DFT results

- bare Mo(110), intact adsorbed MoCl5, coverage 0.89 per nm²: r²SCAN on r²SCAN+rVV10 geometries (remark: may be in another magnetic state; at best metastable, as a reacted form is lower) work function after adsorption 5.51 eV
- (2×2)-O/Ru(0001) (0.25 ML, hcp hollow), intact adsorbed TaCl5, surface coverage 0.99 nm⁻²: r²SCAN on r²SCAN+rVV10 geometries work function after adsorption 5.73 eV